Calculated properties

* BaLaN [#129]: SevenNet-l3i5 (machine-learned potential) (remark: doubtful: it relaxed to a cell whose proportions differ from the given one's by over 8%) elastic constant C11 55.23 GPa, elastic constant C12 66.11 GPa, elastic constant C13 4.33 GPa, elastic constant C33 13.64 GPa, elastic constant C44 7.78 GPa
* Cd2Be2STe3 [P3m1]: GGA-PBEsol (remark: doubtful: the cell is unstable against strain in DFT) elastic constant C11 45.24 GPa, elastic constant C12 57.04 GPa, elastic constant C13 33.47 GPa, elastic constant C33 120.7 GPa, elastic constant C44 13.85 GPa
* Pt5InAl4 [#123]: MACE-MPA-0 (machine-learned potential) (remark: doubtful: the cell is unstable against strain in DFT) elastic constant C11 110.9 GPa, elastic constant C12 169.3 GPa, elastic constant C13 155.5 GPa, elastic constant C33 208.8 GPa, elastic constant C44 -67.97 GPa
* TiPdNiSi [#216]: GGA-PBEsol (remark: doubtful: the cell is unstable against strain in DFT) elastic constant C11 172.9 GPa, elastic constant C12 209.4 GPa, elastic constant C44 5.65 GPa
* Mg2HgO3 [R-3m]: SevenNet-0 (machine-learned potential) elastic constant C11 166.6 GPa, elastic constant C12 73.28 GPa, elastic constant C13 68.49 GPa, elastic constant C33 339.2 GPa, elastic constant C44 -3.14 GPa
* AgNi2AlO4 [I-42m]: GGA-PBEsol (remark: doubtful: the cell is unstable against strain in DFT) elastic constant C11 135.4 GPa, elastic constant C12 236.5 GPa, elastic constant C13 125.9 GPa, elastic constant C33 135.1 GPa, elastic constant C44 7.47 GPa
* Mg3In2 [#164]: PET-MAD-S 1.6 (machine-learned potential) elastic constant C11 49.15 GPa, elastic constant C12 41.94 GPa, elastic constant C13 26.07 GPa, elastic constant C33 63.98 GPa, elastic constant C44 0.40 GPa
* TiCu2Al2 [#139]: MACE-MPA-0 (machine-learned potential) elastic constant C11 102.7 GPa, elastic constant C12 106.6 GPa, elastic constant C13 108.2 GPa, elastic constant C33 119.7 GPa, elastic constant C44 82.02 GPa
* HfMoNiSi2 [I-4m2]: GGA-PBEsol (remark: doubtful: the cell is unstable against strain in DFT) elastic constant C11 162.6 GPa, elastic constant C12 199.5 GPa, elastic constant C13 165.8 GPa, elastic constant C33 286.7 GPa, elastic constant C44 64.41 GPa
* Ba2Rh2Si [#166]: SevenNet-0 (machine-learned potential) elastic constant C11 59.78 GPa, elastic constant C12 30.61 GPa, elastic constant C13 1.99 GPa, elastic constant C33 20.18 GPa, elastic constant C44 0.00 GPa
* Zn4SnSb [P4/mmm]: HSE elastic constant C11 51.19 GPa, elastic constant C12 74.02 GPa, elastic constant C13 42.19 GPa, elastic constant C33 61.98 GPa, elastic constant C44 27.21 GPa
* Na2InPb [F-43m]: PET-OMAD-S (machine-learned potential) elastic constant C11 22.20 GPa, elastic constant C12 24.39 GPa, elastic constant C44 8.68 GPa